First-principles data

| crystal | symmetry | case | observed | method | remark | result |
|---|---|---|---|---|---|---|
| Ti3Pt | Pm-3n | Y replacing Pt (Y_Pt), 1 out of 8 | - | HSE06 hybrid DFT | - | mean density of states in a window of roughly ±0.4 eV centred on EF 0.730 states/eV per atom |
| ilmenite-type CuVO3 | R-3 | Sr substituting for V, 1 in 8 | - | r2SCAN meta-GGA | - | unit-cell edge length a 5.065 angstrom; length of lattice vector c 13.86 angstrom; avg. dopant–NN distance (3 neighbors) 2.272 angstrom; change in average atomic volume 4.120 % |
| TaSi2 | P3112 | Sn substituting for Si, 1 in 18 | - | DFT (PBEsol) | - | substitution energy E_sub 1.70 eV |
| ScCoBN | P4/nmm | neutral Co-on-Sc antisite (Co_Sc), supercell of 32 atoms | - | HSE06 hybrid DFT | doubtful | total spin magnetic moment of the cell 6.947 μB |
| Hf3VTe8 | R-3m | sheet, 1 layer | - | rev-vdW-DF2 | - | average nearest-neighbor distance 2.816 angstrom; thickness t measured between outermost atomic centres 3.639 angstrom; unit-cell edge length a 7.718 angstrom |
| Sr6Mg2N | Fm-3m | neutral vacancy on the Sr sublattice (V_Sr), supercell of 36 atoms | - | HSE06 hybrid DFT | - | mean density of states in a window of roughly ±0.4 eV centred on EF 0.773 states/eV per atom |
| ScHfPt4Si2 | Amm2 | neutral vacancy on the Hf sublattice (V_Hf), supercell of 32 atoms | - | r2SCAN+SOC | - | mean density of states in a window of roughly ±0.4 eV centred on EF 0.318 states/eV per atom |
| TlF3 | Pnma | - | formation enthalpy -573.2 kJ/mol (298 K) | PET-MAD-S 1.6 (machine-learned potential) | - | heat of formation -2.03 eV atom⁻¹ |